Computed values

At the r2SCAN+rVV10 level, TlCuS (space group P4/nmm) shows an elastic shear modulus of 12 GPa and an elastic modulus of 33 GPa.
At the r²SCAN level, BeSiB2O6 (space group Fdd2) shows an elastic shear modulus of 115 GPa and an elastic modulus of 279 GPa.
At the r²SCAN level, Cu3Be (space group P4/mmm) shows an elastic shear modulus of 62 GPa and an elastic modulus of 165 GPa.
According to r²SCAN, AlVO4 (aluminium orthovanadate) (space group Cmcm) has an elastic shear modulus of 76 GPa and an elastic modulus of 188 GPa.
According to r²SCAN, Hf4Pd5Sn4 (space group P-43m) has an elastic shear modulus of 48 GPa and an elastic modulus of 128 GPa.
At the r²SCAN level, Fe2CoNi (space group P2/m) shows an elastic shear modulus of 89 GPa and an elastic modulus of 231 GPa.
At the r2SCAN+rVV10 level, Rb2NaIn3Te6 (space group Ibam) shows an elastic shear modulus of 13 GPa and an elastic modulus of 32 GPa.
According to r²SCAN, CoZn3 (space group I4/mmm) has an elastic shear modulus of 57.4 GPa and an elastic modulus of 150 GPa.